First-principles data

4H-silicon carbide, Be–Sc defect pair (BeSi–ScSi), global-minimum configuration found for each charge state
functional: HSEsol
remark: not checked against measurements
lowest principal value of the elastic dipole tensor for q = -2, E_F = E_VBM (positive = expansive): 7.7 eV
intermediate principal value of the elastic dipole tensor (positive = expansive) for charge state -2, Fermi level at the VBM: 12.3 eV
elastic dipole tensor, max. principal value (q = -2, E_F at VBM, > 0 for expansion): 13.0 eV

monoclinic HfO2 (space group P21/c), Sc on Hf's site next to W on Hf's site, in its lowest form at each charge
functional: DFT (r2SCAN)
remark: the supercell may bias an open shell's anisotropy; not checked against measurements
lowest principal elastic dipole moment at charge 0 (positive sign: defect expands the lattice): -7.8 eV
intermediate eigenvalue of the elastic dipole tensor in charge state 0 (positive for lattice expansion): -5.5 eV
maximum eigenvalue of the elastic dipole tensor P_ij for q = 0 (positive = expansive): -4.0 eV

diamond-cubic germanium (space group Fd3̄m, No. 227), As–Bi defect pair (AsGe–BiGe), global-minimum configuration found for each charge state
functional: DFT (r2SCAN)
lowest principal elastic dipole moment at charge 0 (positive sign: defect expands the lattice): 6.6 eV
intermediate eigenvalue of the elastic dipole tensor in charge state 0 (positive for lattice expansion): 6.6 eV
maximum eigenvalue of the elastic dipole tensor P_ij for q = 0 (positive = expansive): 10.8 eV

hexagonal lanthana, Co at an interstitial site (Coᵢ), in the most stable geometry along its diffusion pathway
functional: DFT-PBEsol
remark: the supercell may bias an open shell's anisotropy; not checked against measurements
lowest principal value of the elastic dipole tensor for q = +1, E_F = E_VBM (positive = expansive): -0.3 eV
intermediate principal value of the elastic dipole tensor (positive = expansive) for charge state +1, Fermi level at the VBM: -0.3 eV
elastic dipole tensor, max. principal value (q = +1, E_F at VBM, > 0 for expansion): 7.0 eV

zinc-blende gallium phosphide (space group F4̄3m, No. 216), Zn–vacancy defect pair (ZnGa–VP), global-minimum configuration found for each charge state
functional: hybrid DFT (HSE06)
remark: not checked against measurements
lowest principal value of the elastic dipole tensor for q = +2, E_F = E_VBM (positive = expansive): 8.0 eV
intermediate principal value of the elastic dipole tensor (positive = expansive) for charge state +2, Fermi level at the VBM: 11.0 eV
elastic dipole tensor, max. principal value (q = +2, E_F at VBM, > 0 for expansion): 11.0 eV

α-aluminum oxide (space group R3̄c, No. 167), La incorporated on the Al sublattice (LaAl), global-minimum configuration found for each charge state
functional: hybrid DFT (HSE06)
remark: the supercell may bias an open shell's anisotropy; not checked against measurements
lowest principal value of the elastic dipole tensor for q = +1, E_F = E_VBM (positive = expansive): 27.5 eV
intermediate principal value of the elastic dipole tensor (positive = expansive) for charge state +1, Fermi level at the VBM: 28.6 eV
elastic dipole tensor, max. principal value (q = +1, E_F at VBM, > 0 for expansion): 33.7 eV

wurtzite ZnO (space group P63mc), N on O's site next to Si on Zn's site, in its lowest form at each charge
functional: DD-r2SCAN
remark: not checked against measurements
lowest principal value of the elastic dipole tensor for q = +1, E_F = E_VBM (positive = expansive): -3.4 eV
intermediate principal value of the elastic dipole tensor (positive = expansive) for charge state +1, Fermi level at the VBM: -3.1 eV
elastic dipole tensor, max. principal value (q = +1, E_F at VBM, > 0 for expansion): -3.1 eV

alpha-quartz silica (space group P3₂21, No. 154), Ga–N defect pair (GaSi–NO), global-minimum configuration found for each charge state
functional: DFT (r2SCAN)
remark: the supercell may bias an open shell's anisotropy; depends on the cell's size; not checked against measurements
lowest principal value of the elastic dipole tensor for q = +1, E_F = E_VBM (positive = expansive): -19.4 eV
intermediate principal value of the elastic dipole tensor (positive = expansive) for charge state +1, Fermi level at the VBM: 7.0 eV
elastic dipole tensor, max. principal value (q = +1, E_F at VBM, > 0 for expansion): 11.9 eV

rock-salt magnesium oxide, F–Ga defect pair (FO–GaMg), global-minimum configuration found for each charge state
functional: DD-r2SCAN
remark: the pair may not be bound; not checked against measurements
lowest principal value of the elastic dipole tensor for q = +2, E_F = E_VBM (positive = expansive): 2.8 eV
intermediate principal value of the elastic dipole tensor (positive = expansive) for charge state +2, Fermi level at the VBM: 2.8 eV
elastic dipole tensor, max. principal value (q = +2, E_F at VBM, > 0 for expansion): 5.3 eV

zinc-blende GaAs (space group F-43m), Ni on Ga's site, in its lowest form at each charge
functional: hybrid DFT (HSE06)
lowest principal elastic dipole moment at charge 0 (positive sign: defect expands the lattice): -3.3 eV
intermediate eigenvalue of the elastic dipole tensor in charge state 0 (positive for lattice expansion): -1.8 eV
maximum eigenvalue of the elastic dipole tensor P_ij for q = 0 (positive = expansive): -1.8 eV

HfZrO4 (space group Pc), Al on Hf's site next to Ta on Hf's site, an ordered alloy, in its lowest form at each charge
functional: hybrid DFT (HSE06)
remark: the supercell may bias an open shell's anisotropy; not checked against measurements
lowest principal value of the elastic dipole tensor for q = -1, E_F = E_VBM (positive = expansive): -9.3 eV
intermediate principal value of the elastic dipole tensor (positive = expansive) for charge state -1, Fermi level at the VBM: -7.2 eV
elastic dipole tensor, max. principal value (q = -1, E_F at VBM, > 0 for expansion): 1.6 eV

hexagonal germania, P–Y defect pair (PGe–YGe), global-minimum configuration found for each charge state
functional: DFT (r2SCAN)
remark: not checked against measurements
lowest principal elastic dipole moment at charge 0 (positive sign: defect expands the lattice): -1.2 eV
intermediate eigenvalue of the elastic dipole tensor in charge state 0 (positive for lattice expansion): 3.4 eV
maximum eigenvalue of the elastic dipole tensor P_ij for q = 0 (positive = expansive): 8.8 eV

bixbyite indium(III) oxide (space group Ia3̄, No. 206), Al–Mo defect pair (AlIn–MoIn), global-minimum configuration found for each charge state
functional: hybrid DFT (HSE06)
remark: the supercell may bias an open shell's anisotropy; not checked against measurements
lowest principal value of the elastic dipole tensor for q = +1, E_F = E_VBM (positive = expansive): -18.6 eV
intermediate principal value of the elastic dipole tensor (positive = expansive) for charge state +1, Fermi level at the VBM: -16.3 eV
elastic dipole tensor, max. principal value (q = +1, E_F at VBM, > 0 for expansion): -14.9 eV

2H-aluminum nitride, Ca–Zn defect pair (CaAl–ZnAl), global-minimum configuration found for each charge state
functional: hybrid DFT (HSE06)
remark: not checked against measurements
lowest principal value of the elastic dipole tensor for q = -1, E_F = E_VBM (positive = expansive): 11.0 eV
intermediate principal value of the elastic dipole tensor (positive = expansive) for charge state -1, Fermi level at the VBM: 27.0 eV
elastic dipole tensor, max. principal value (q = -1, E_F at VBM, > 0 for expansion): 27.1 eV

wurtzite gallium nitride, Cd–Si defect pair (CdGa–SiGa), global-minimum configuration found for each charge state
functional: DD-r2SCAN
remark: not checked against measurements
lowest principal value of the elastic dipole tensor for q = +1, E_F = E_VBM (positive = expansive): 1.8 eV
intermediate principal value of the elastic dipole tensor (positive = expansive) for charge state +1, Fermi level at the VBM: 3.6 eV
elastic dipole tensor, max. principal value (q = +1, E_F at VBM, > 0 for expansion): 8.2 eV

monoclinic zirconium dioxide (space group P2₁/c, No. 14), Mg–Mg defect pair (MgZr–MgZr), global-minimum configuration found for each charge state
functional: hybrid DFT (HSE06)
remark: the pair may not be bound; not checked against measurements
lowest principal value of the elastic dipole tensor for q = -4, E_F = E_VBM (positive = expansive): -4.7 eV
intermediate principal value of the elastic dipole tensor (positive = expansive) for charge state -4, Fermi level at the VBM: -1.3 eV
elastic dipole tensor, max. principal value (q = -4, E_F at VBM, > 0 for expansion): 15.1 eV

HfSiO4 (space group I41/amd), interstitial Pt, in the lowest form on its migration path
functional: hybrid DFT (HSE06)
remark: not checked against measurements
lowest principal elastic dipole moment at charge 0 (positive sign: defect expands the lattice): 11.7 eV
intermediate eigenvalue of the elastic dipole tensor in charge state 0 (positive for lattice expansion): 17.0 eV
maximum eigenvalue of the elastic dipole tensor P_ij for q = 0 (positive = expansive): 22.0 eV

wurtzite beryllium oxide, Zn at an interstitial site (Znᵢ), in the most stable geometry along its diffusion pathway
functional: DFT (r2SCAN)
remark: not checked against measurements
lowest principal value of the elastic dipole tensor for q = +2, E_F = E_VBM (positive = expansive): 17.0 eV
intermediate principal value of the elastic dipole tensor (positive = expansive) for charge state +2, Fermi level at the VBM: 18.9 eV
elastic dipole tensor, max. principal value (q = +2, E_F at VBM, > 0 for expansion): 32.2 eV

rutile tin dioxide, Ga–Ga defect pair (GaSn–GaSn), global-minimum configuration found for each charge state
functional: hybrid DFT (HSE06)
remark: the pair may not be bound; not checked against measurements
lowest principal value of the elastic dipole tensor for q = -2, E_F = E_VBM (positive = expansive): -14.7 eV
intermediate principal value of the elastic dipole tensor (positive = expansive) for charge state -2, Fermi level at the VBM: -8.1 eV
elastic dipole tensor, max. principal value (q = -2, E_F at VBM, > 0 for expansion): -7.9 eV